zinc fluorosilicate (01$\bar{1}$2) (R$\bar{3}$) by r²SCAN → ionization energy 10.20 eV
LuN$_{2}$Y (10$\bar{1}$4) (R$\bar{3}$m) by r²SCAN → ionization energy 3.28 eV
Cs4BiSb3 (P-1), (100) surface by r²SCAN → ionization energy 2.23 eV
Ga2TeSe2 (Imm2), (130) surface by r²SCAN+rVV10 → ionization energy 5.81 eV
HgMg$_{3}$Te$_{4}$ (102) (I$\bar{4}$2m) by r²SCAN+rVV10 → ionization energy 5.84 eV
CdPb$_{2}$S$_{3}$ (01$\bar{1}$2) (P$\bar{3}$m1) by r²SCAN → ionization energy 4.76 eV
hafnium selenite (0001) (R$\bar{3}$) by r²SCAN+rVV10 → ionization energy 6.00 eV
NaNiF5 (P212121), (100) surface, no spin by r²SCAN → ionization energy 9.23 eV